Calculated properties

Within harmonic transition-state theory on RPBE//rev-vdW-DF2, N2H4* → 2 NH2* on NH-precovered Rh(111) (7.9 NH/nm²) (slab area 1.01 × 10⁻¹⁴ cm² per cell) (remark: the barrier may be too high, as the path starts above the reactants' lowest state; the layer rearranges into a higher form than its reference, and a lower one may exist; any barrier to entering the layer is left out) is found to have a log10 of the reaction probability per collision from the gas (300 °C, if the layer doesn't block it) of -18.0.
RuAl (CsCl prototype), Σ3 (111)[1-10] symmetric tilt grain boundary, Ti on Ru site (solute at its minimum-energy site, area per solute 0.62 nm²) was studied in r²SCAN, where its shortest Ti-Ru distance from the solute equals 2.26 Å, its shortest Ti-Al distance from the solute equals 2.64 Å, its Bader charge of the Ti solute equals 1.18 e, its Hirshfeld magnetic moment of the Ti solute equals 0.00 μB and its Voronoi volume of the Ti solute equals 14.1 Å³.
the gas-phase dissociation TiCp(OMe)3⁻ → Ti(OMe)3 + Cp⁻ was studied in ωB97M-V//ωB97X-D3(BJ) (remark: not checked against measurements), where its dissociation energy at 0 K equals 1.75 eV.
A Ga atom (bonded to 4 O; 3.28 Å from the defect) at interstitial H (charge -1; as H on metal; nearest metals In at 1.8 Å, Zn at 2.7 Å, Zn at 2.7 Å, Ga at 2.9 Å and Ga at 3.3 Å) in amorphous InGaZnO4 of low density (5.24 g/cm³) was studied in HSE06 on r2SCAN geometries (remark: such values missed their lab check; a learned potential made the glass; usually not the lowest form at this charge), where its quadrupole coupling C_Q of ⁷¹Ga equals 23.6 MHz.
Within r2SCAN ΔSCF on r2SCAN+rVV10 geometries, a Cl atom (in Cl3MoO; bonded to Mo; accepting an H bond from O; one of 3 alike) of the adsorbed product of the step O-H* + MoOCl4 → O-MoOCl3* + HCl on α-Al2O3 (0001) (hydroxylated, bridging OH: 15.3 nm⁻²) (surface coverage 0.73 nm⁻²) (remark: not checked against measurements; the product may have lower forms) is found to have a core-level Cl 2p3/2 binding-energy shift (relative to Cl bonded to Mo in gaseous MoOCl4) of -3.74 eV, an initial-state part of the Cl 2p3/2 shift (relative to Cl bonded to Mo in gaseous MoOCl4) of -2.98 eV and a final-state (screening) part of the Cl 2p3/2 shift (relative to Cl bonded to Mo in gaseous MoOCl4) of -0.76 eV.
SiBrI3* dissociation to SiBrI2* + I* over the hexagonal MoSi2(10-11) surface with Si termination was studied in RPBE//rev-vdW-DF2 (remark: the reactant is unbound in this method, so this means little), where its activation barrier from the adsorbed reactant equals 0.59 eV.
Within ωB97X-D3(BJ), gaseous ReI2⁺ (quintet, cation of: rhenium diiodide) is found to have a zero-point energy of 0.035 eV.
An H atom (neighbours Ga at 1.53 Å (which has 4 O), In at 2.26 Å (3 O); nearest O at 2.44 and 2.54 Å) at an O vacancy holding one H (charge -1; as H on metal; the missing O was bonded to 1 In and 3 Ga; nearest metals In at 2.0 Å, Ga at 2.1 Å, Ga at 2.2 Å, Ga at 2.4 Å and Ga at 3.2 Å) in amorphous In-Ga oxide (In:Ga = 1:2) was studied in HSE06 on r2SCAN geometries (remark: such values missed their lab check, which had only other elements; a learned potential made the glass; metals trap two of the electrons, and in HSE06 such forms are almost never as stable as charge +1), where its quadrupole coupling C_Q of ²H equals 0.085 MHz and its field-gradient asymmetry η equals 0.06.
free-standing 1T-ZrSe2 monolayer with Te at the Se site was studied in r2SCAN+rVV10 (remark: not checked against measurements), where its formation energy when neutral (from solid Te and solid Se) equals 0.83 eV.
the aqueous cleavage of the B-O bond of B(OH)2-OPO(OH)2 (a cluster model of borophosphosilicate glass) by acid hydrolysis with H3O⁺ (plus 3 explicit H2O, etchant conc. 1 M, proceeding associatively) was studied in PBE0-D3(BJ)/SMD//B3LYP-D4 (remark: this method missed its lab check; probably too high, as the hydronium must stay beside the bond), where its Gibbs energy of the reactant complex relative to the separated reactants (25 °C) equals 3.0 kJ/mol, its Gibbs energy of the first transition state relative to the separated reactants (B-O forms, 25 °C) equals 38.4 kJ/mol, its Gibbs energy of the first intermediate relative to the separated reactants (adduct, 25 °C) equals 25.2 kJ/mol, its Gibbs energy of the second intermediate relative to the separated reactants (adduct, 25 °C) equals 31.1 kJ/mol, its Gibbs energy of the third transition state relative to the separated reactants (B-O breaks, 25 °C) equals 39.7 kJ/mol and its Gibbs energy of the product complex relative to the separated reactants (25 °C) equals -5.1 kJ/mol.
Within ωB97M-V//r2SCAN+rVV10, the reaction Ru(tmm)(CO)3 → Ru(tmm)(CO)2* + CO (Ru(tmm)(CO)3 = tricarbonyl(trimethylenemethane)ruthenium) at a full inhibitor layer of butanoic acid (bound by nPrCOOH + OH* → C4H7O2* + H2O; 0.7 per nm²) on methylated amorphous SiO2 (a model of SiOCH), with 2.8 Si-CH3 and 1.4 OH per nm² (1.45 nm² cell) (remark: not checked against measurements; one patch of a glass that a learned potential made; the slab may have a lower form) is found to have a reaction energy (from the separated reactants to the adsorbed products) of 0.51 eV and a reaction energy (from the separated reactants to the separated products) of 0.71 eV.
Within rev-vdW-DF2, O2 adsorbed on Ru(10-15) precovered with 5.9 C2H5 per nm² (1.35 nm² cell) (remark: this method missed its lab check on clean surfaces; it may split as it lands; an adsorbed state may be short-lived; the layer has a lower arrangement that the search missed; the search may have missed a lower arrangement of the layer) is found to have a change in adsorption energy from the clean surface (positive if weaker) of 0.73 eV.
Within r2SCAN + harmonic transition-state theory, oxygen atom at a regular site near the amorphous HfO2/amorphous InGaZnO4 interface (6.4 Å into the amorphous InGaZnO4 from interface 1, total charge +1, reaction: O-H → H on another O, sought towards the channel's middle) (remark: one path at one site in one model; only H's modes are counted, with one too many at the saddle; no tunnelling; not checked against measurements) is found to have a kinetic isotope effect on the reverse rate, hydrogen over deuterium (at 125 °C) of 2.4 and a kinetic isotope effect on the reverse rate, hydrogen over deuterium (at 400 °C) of 1.6.
Within rev-vdW-DF2//r2SCAN+rVV10, the reaction In(CH3)3(g) + H* → In(CH3)2* + CH4(g) (exchange with a surface group; the molecule's C atom bonds to the surface group's H atom, and the rest of the molecule stays on the surface) at a surface P atom on H-passivated InP(001) with a 2×2 reconstruction (dimers with one H each, 1.39 nm² simulation cell) (remark: not checked against measurements) is found to have an activation barrier (from the adsorbed state) of 0.92 eV, a transition-state energy (relative to the separated reactants) of 0.08 eV and a reverse barrier (from the adsorbed products) of 1.33 eV.
tetragonal (P42/nmc) HfO2 with Mg on 3.12% of the cation sites and compensating vacancies on 1.56% of the O sites (clamped to the polar phase's (001) plane at -1% biaxial strain, in its own lowest orientation, one quasi-random Hf31MgO63 cell) was studied in HSE06 on r2SCAN+rVV10 geometries (remark: the same calculation in r2SCAN+rVV10 missed its lab check; the tetragonal cell is distorted, and is tetragonal only on average), where its energy relative to the polar Pca21 film equals 50.6 meV per formula unit.
An O atom (bonded to 3 Ga; 3.00 Å from the defect) at interstitial H (charge +1; as a hydroxyl; nearest metals Ga at 2.4 Å, Ga at 2.5 Å, In at 2.7 Å, Ga at 2.8 Å and Ga at 3.0 Å) in amorphous In-Ga-O with In:Ga = 1:5 was studied in LAK on r2SCAN geometries (remark: such values missed their lab check; a learned potential made the glass), where its quadrupole coupling C_Q of ¹⁷O equals 5.08 MHz.
Within r2SCAN+rVV10, Sc-V co-doped m-ZrO2 (P21/c), 6.25 cat% Sc and 6.25 cat% V (fully relaxed, single Zr28Sc2V2O64 SQS) is found to have an effective coordination number of Sc of 6.1, a mean bond length of Sc of 2.134 Å, an effective coordination number of Zr of 6.6, a mean bond length of Zr of 2.133 Å, an effective coordination number of V of 4.3 and a mean bond length of V of 1.822 Å.
Within rev-vdW-DF2 on r2SCAN+rVV10 geometries, the reaction B-N + H2O → B-OH + H-N of one molecule with one B-N bond in amorphous SiBCN containing 8 atomic percent hydrogen (modeled as Si28B24N54C8H10) (mean value for 3 representative bonds) (remark: barely checked against measurements; the glass is a bond-switching model; this glass's gap and easiest reactions may be those of defects; probably about 0.2 eV too low, to judge by coupled cluster on molecules; many such bonds gave no path; at some sites the attacked bond doesn't fully break) is found to have a transition-state energy (relative to the free gas and the empty glass) of 0.96 eV and an activation barrier (from the molecule's lowest state beside the bond) of 1.57 eV.
Within PBE0-D3(BJ), the gas-phase reaction TeH(NCO) → Te + HNCO is found to have a magnitude of the transition state's imaginary frequency of 1382 cm-1, a Te-H distance in the transition state (breaking bond) of 1.797 Å, a Te-N distance in the transition state (breaking bond) of 2.190 Å and a N-H distance in the transition state (forming bond) of 1.367 Å.
Al-terminated Al3Ti(110) with one Al atom in the surface plane replaced by Mo was studied in r2SCAN+rVV10 on rescaled rev-vdW-DF2 geometries (remark: the same calculation in rev-vdW-DF2 missed its lab check on pure metals), where its substitution energy (Mo taken from solid Mo, Al returned to solid Al) equals 2.08 eV and its segregation energy (from the like site 5.4 Å deep, negative if this site is favored) equals 0.74 eV.
a coherent rutile TiO2/SnO2 multilayer with periodic (110) stacking (1/1 cation-layer stacking, stress-free, Pm symmetry) was studied in r2SCAN+rVV10 (remark: not checked against measurements), where its share of O in the valence band edge equals 0.99, its share of Ti in the conduction band edge equals 0.63, its share of Sn in the conduction band edge equals 0.21 and its share of O in the conduction band edge equals 0.17.
Within B3LYP-D4/C-PCM, the first transition state in the aqueous cleavage of the Si-Si bond of SiH3-SiH3 (a cluster model of silicon) by H2F3⁻ (3 further explicit waters, etchant at 1 mol/L, associative path; at this point: Si-F forms and 2 H transfers) is found to have a Si-Si distance (bond to the leaving group) of 2.404 Å, a magnitude of the imaginary frequency of 136 cm-1, a Si-F distance (forming bond) of 2.154 Å and an angle between the forming bond and the bond to the leaving group of 179 degrees.
tantalum on the Al sublattice at the Σ5 (210)[001] symmetric tilt grain boundary in L1₂-ordered Al3Sc (number of solute atoms per unit GB area = 2.68 nm⁻²) was studied in LAK + Landauer transport (remark: the same calculation in r2SCAN missed its lab check on pure metals' clean boundaries; may not be converged), where its specific resistance added to the clean boundary's equals 1.13 fΩ m², its specific resistance equals 2.69 fΩ m², its mean electron reflection probability equals 60.7 % and its Landauer conductance per area equals 0.2255 ×10¹⁵ S/m².
the gas-phase dissociative electron attachment e⁻ + MoBr(CO)3 → Mo(CO)3 + Br⁻ was studied in ωB97M-V//ωB97X-D3(BJ) (remark: not checked against measurements), where its thermochemical threshold energy at 0 K equals -0.11 eV.